Computed values

Compound; Case; Functional; Remark; Result
amorphous SiO2 film surface with an areal OH density of 4.1/nm²; "reaction [C8H17O3P]H* + MoO2Cl2 → [C8H17O3P]MoO2Cl* + HCl at a full inhibitor layer of octylphosphonic acid (bound by OctPO3H2 + OH* → PC8H18O3* + H2O; 4.1 per nm²), 10 Pa gas pressure, 1.45 nm² cell"; transition-state theory on ωB97M-V//r2SCAN+rVV10; "not checked against measurements; a chelated product may be lower; an unconfirmed saddle; one patch of a glass that a learned potential made; the separated products may be too high; the slab has a lower form; with estimated vibrations"; "log10 of the net rate per site in s⁻¹, ignoring competing reactions (250 °C) -4.1; log10 of the net rate per site in s⁻¹, ignoring competing reactions (400 °C) -3.2; log10 of the net rate per site in s⁻¹, ignoring competing reactions (550 °C) -2.6"
amorphous HfO2 with 6.7 OH per nm²; "reaction O-H* + HfCp(OMe)3 → O-Hf(C5H5)(OMe)2* + MeOH (HfCp(OMe)3 = (cyclopentadienyl)trimethoxohafnium) at a full inhibitor layer of butanethiol (bound by BuSH + OH* → C4H9S* + H2O; 3.3 per nm²), less one molecule per cell,, 1.19 nm² cell, gas at 10 Pa"; transition-state theory on optB88-vdW//r2SCAN+rVV10; "not checked against measurements; one patch of a glass that a learned potential made; with estimated vibrations"; "log10 of the net rate per site in s⁻¹, ignoring competing reactions (150 °C) 4.1; log10 of the net rate per site in s⁻¹, ignoring competing reactions (250 °C) 4.0; log10 of the net rate per site in s⁻¹, ignoring competing reactions (350 °C) 3.1"
bare Cu(111); "reaction Co(CO)3(NO) → Co(CO)2(NO)* + CO* at a full inhibitor layer of butanethiol (bound by BuSH → C4H9S* + ½ H2; 6.1 per nm²), less one molecule per cell,, 1.48 nm² cell, gas at 10 Pa"; transition-state theory on optB88-vdW//r2SCAN+rVV10; "not checked against measurements; from a constrained structure, not a true saddle; the inhibitors move aside, over an unknown barrier; the product can fall back, so it assumes a further step that takes 1 s; the top may be a constrained point on the way into the layer; with estimated vibrations"; "log10 of the net rate per site in s⁻¹, ignoring competing reactions (150 °C) -22.3; log10 of the net rate per site in s⁻¹, ignoring competing reactions (250 °C) -20.5; log10 of the net rate per site in s⁻¹, ignoring competing reactions (350 °C) -19.3"
bare Ru(0001); "reaction Co(CO)3(NO) → Co(CO)3* + NO* at a full inhibitor layer of (dimethylamino)trimethylsilane (bound by SiMe3(NMe2) → SiC5H14N* + ½ H2; 1.9 per nm²), 1.57 nm² cell, gas at 10 Pa"; transition-state theory on r2SCAN+rVV10; "not checked against measurements; from a constrained structure, not a true saddle; the inhibitors move aside, over an unknown barrier; the rate leaves out the wait in a deeper state, so may be far too fast; the top may be a constrained point on the way into the layer; with estimated vibrations"; "log10 of the net rate per site in s⁻¹, ignoring competing reactions (150 °C) -5.3; log10 of the net rate per site in s⁻¹, ignoring competing reactions (250 °C) -4.4; log10 of the net rate per site in s⁻¹, ignoring competing reactions (350 °C) -3.8"
clean (100)-oriented TiN surface; "reaction Mo(cht)(CO)3 → C10H7MoO3* + H* (by C-H scission, on the surface's metal atoms; Mo(cht)(CO)3 = tricarbonyl(cycloheptatriene)molybdenum) at a full inhibitor layer of 3-hexyne (bound by hexyne → C6H9* + ½ H2; 2.8 per nm²), 10 Pa gas pressure, 1.78 nm² cell"; transition-state theory on optB88-vdW//r2SCAN+rVV10; "not checked against measurements; a product has no bond to the surface, and might desorb; with estimated vibrations"; "log10 of the net rate per site in s⁻¹, ignoring competing reactions (150 °C) -23.2; log10 of the net rate per site in s⁻¹, ignoring competing reactions (250 °C) -19.4; log10 of the net rate per site in s⁻¹, ignoring competing reactions (350 °C) -16.7"
bare W(110); "reaction Hf(NMe2)4 → Hf(NMe2)3* + NMe2* (Hf(NMe2)4 = tetrakis(dimethylamido)hafnium) at a full inhibitor layer of butylsilane (bound by SiH3(nBu) → SiC4H11* + ½ H2; 4.7 per nm²), 1.48 nm² cell, gas at 10 Pa"; transition-state theory on r2SCAN+rVV10; "not checked against measurements; from a constrained structure, not a true saddle; the final products' energy is unknown; with estimated vibrations"; "log10 of the net rate per site in s⁻¹, ignoring competing reactions (150 °C) -67.7; log10 of the net rate per site in s⁻¹, ignoring competing reactions (250 °C) -56.1; log10 of the net rate per site in s⁻¹, ignoring competing reactions (350 °C) -48.2"
amorphous Al2O3 with 7.2 OH per nm²; "reaction [C7H5O2]* + MoCl5 → Cl* + [C7H5O2]MoCl4* at a full inhibitor layer of benzoic acid (bound by PhCOOH + OH* → C7H5O2* + H2O; 4.5 per nm²), 1.11 nm² cell, gas at 10 Pa"; transition-state theory on HSE06-D3(BJ)//r2SCAN+rVV10; "not checked against measurements; from a constrained structure, not a true saddle; its electronic state is in doubt; one patch of a glass that a learned potential made; the final products' energy is unknown; the slab has a lower form; with estimated vibrations"; "log10 of the net rate per site in s⁻¹, ignoring competing reactions (250 °C) -36.8; log10 of the net rate per site in s⁻¹, ignoring competing reactions (400 °C) -29.1; log10 of the net rate per site in s⁻¹, ignoring competing reactions (550 °C) -24.2"